DFT results

## TiVC (I-4m2), (100) surface, 6.2 Å film
r2SCAN+rVV10 results
calculated VBM–CBM gap: 0.00 eV

## CaAg3In (#107), (100) slab, slab thickness = 6.2 Å
N12 results
calculated VBM–CBM gap: 0.00 eV